[r2SCAN+rVV10] rocksalt-structured GaN with 4.17% of its cation sites taken by Sr and 4.17% by Ti, stress-free, Ga44Sr2Ti2N48 SQS supercell, one configuration: Bader charge of Ga (average) = 1.73 e, Bader charge of Ti (average) = 2.11 e, Bader charge of Sr (average) = 1.42 e, Bader charge of N (average) = -1.73 e